First-principles data

Compound; Symmetry; System; Method; Remark; Result; experimental value
Nb₂InC MAX phase; P6₃/mmc; -; DFT (r2SCAN); -; formation energy -0.53 eV/atom; -
WOSBr; C2; -; r2SCAN+rVV10; -; formation energy -1.29 eV/atom; -
SrSn₃Se₄; R3m; -; r2SCAN+rVV10; -; "hole effective mass in the heaviest direction 0.11 m₀; splitting between the top two valence bands at the VBM 0.00 eV; minimum energy separation to the next conduction band for states near the CBM 0.00 eV; smallest separation ΔE_min to the next band for near-edge hole states 0.00 eV; highest conduction- or valence-band effective mass m* in any direction 0.37 m₀"; -
YZnPS; P63mc; temperature: 300; Boltzmann equation in PET-MAD, on a structure that the potential relaxed and DFT didn't; -; "MLIP-BTE ⟨κ_lat⟩ at room temperature 7.09 W/(m·K); κ_L along the highest-κ_L direction (BTE, MLIP, 300 K) 7.47 W/(m·K); lowest principal lattice thermal conductivity (LTC) at room temperature from a phonon BTE calculation with a machine learning potential (MLP) 6.32 W/(m·K); MLIP-based Boltzmann-transport lattice thermal conductivity anisotropy (highest/lowest direction) at room temperature 1.18; directionally averaged lattice thermal conductivity κ_L of the isotopically pure crystal at room temperature from the phonon BTE with an ML potential 7.18 W/(m·K); average fractional linewidth Γ/ω at room temperature from the phonon BTE with an ML potential 2.0 %"; -
Sb₂OF₄; Cm; -; r2SCAN+D3; -; formation energy -2.23 eV/atom; -
NaMgSb; P4/nmm; -; G0W0 from r2SCAN; -; "lowest direct E_g^QP (G0W0 from r2SCAN) 2.20 eV; smallest vertical gap minus band gap by single-shot GW on r2SCAN orbitals 0.15 eV"; -
Al₂O₃; Pbcn; -; DFT-PBEsol; -; net magnetization 0.00 μB per atom; -
MgPdSn; F-43m; -; DFT (r2SCAN); metallic, and in good metals electrons carry most of the heat; "Debye sound velocity 2.38 km s⁻¹; maximum sound velocity over all directions 4.38 km s⁻¹; min. single-crystal sound speed (all directions) 2.09 km s⁻¹; longitudinal acoustic impedance of the polycrystalline aggregate 29.0 MRayl; Cahill minimum thermal conductivity κ_min at room temperature 0.59 W/(m·K)"; -
orthorhombic Sb₂S₃; -; -; DFT (r2SCAN); -; static dielectric constant κ 60.1; static permittivity 15 (in the basal plane)
InZrCl₄F; C2/m; -; DFT (r2SCAN); -; volume per atom 26.6 A^3/atom; -
Lu₃Ag₂AuO₆; C2/m; -; DFT (r2SCAN); -; conduction-band effective mass 0.62 m₀; -
TlPbAs; P-3m1; -; DFT (r2SCAN); -; "theoretical density 9.34 g cm⁻³; cohesive energy 2.59 eV/atom; density of states at the Fermi level 0.37 per eV per atom"; -
tetragonal Na₂ZnSnS₄; -; -; r2SCAN+rVV10; -; theoretical smallest direct gap 2.48 eV; band gap 3.1 eV (tetragonal)
BaIrN; P4/mmm; -; PBE+D3; -; theoretical energy gap 0.00 eV; -
LiGaGe; P6₃mc; -; DFT (r2SCAN); -; "photon-energy span of the hyperbolic band 0.00 eV; CIELAB chroma C*_ab 7; lightness L* 79; color coordinate a* -3; b* -6; solar-weighted absorptance of a planar surface 49 %"; -
Cu₃Se₂; P-42₁m; wavelength: 633, thickness: 200; DFT (r2SCAN); -; "b* -9; CIELAB chroma C*_ab 9; solar-weighted absorptance of a planar surface 66 %; daylight transmittance at a film thickness of 200 nm 3 %; photon-energy span of the hyperbolic band 0.00 eV; difference in reflectivity between polarization directions at a wavelength of 633 nm 5 points"; -
alpha-Si₃N₄; -; temperature: 300, bands: hse06, carriers: electrons, doping: 19; phonons at Γ and the response to a field (r2SCAN); -; "ε_static as supplied to AMSET 7.7; effective POP energy 101 meV"; -
Y2Ge3; Immm; -; DFT (r2SCAN); -; theoretical energy gap 0.00 eV; -
YRe₂GeC; Cmcm; -; DFT (r2SCAN); -; "theoretical density 11.31 g cm⁻³; cohesive energy 6.50 eV/atom; density of states at the Fermi level 0.493 per eV per atom"; -
CaSnO₃; R3c; -; DFT (r2SCAN); -; ion-clamped dielectric constant (r²SCAN) 3.90; -
Y₃MgN; Imma; -; r2SCAN+rVV10; -; net magnetization 0.00 μB per atom; -
HgCdSiTe₄; I-4; -; GW (G0W0 from r2SCAN); -; theoretical energy gap 2.14 eV; -
LiZrSe₂; P-3m1; -; r2SCAN+rVV10; -; "lowest principal plasma energy 1.79 eV; solar-weighted absorptance of a planar surface 61 %; plasmonic quality factor −ε_1/ε_2 at 633 nm 0.00; 633 nm reflectivity 23 %"; -
Li6NiZn2Si3; Imm2; -; DFT-PBEsol; -; formation energy -0.34 eV/atom; -
InGa₂Se₃; C2/m; -; hybrid DFT (HSE06); -; theoretical smallest direct gap 1.91 eV; -
MoNiSi; Pnma; -; r2SCAN, from the optical spectrum; -; plasma frequency ω_p of the free electrons 2.17 eV; -
Dion–Jacobson layered perovskite RbCa₂Ta₃O₁₀; -; -; DFT (r2SCAN); -; conduction-band effective mass 0.44 m₀; -
ZnGeSe₂; P3m1; -; hybrid DFT (HSE06); -; theoretical energy gap 1.65 eV; -
Lu2PtSi; Fm-3m; -; DFT (r2SCAN); -; formation energy -0.91 eV/atom; -
Be₂PtSe₃; P4₂/mmc; -; DFT (r2SCAN); -; volume per atom 18.7 A^3/atom; -
Rh₄InAs₃; Imm2; -; DFT (r2SCAN); -; formation energy -0.55 eV/atom; -
Cs₃H(SH)₂; C2; -; r2SCAN+rVV10; -; "theoretical density 3.61 g cm⁻³; energy relative to competing phases 68 meV/atom; cohesive energy 2.71 eV/atom"; -